Computed values

rMS-RPBEl gives Fe4SnC2Se [P-6m2] a formation energy from the elements of 0.3 eV per atom.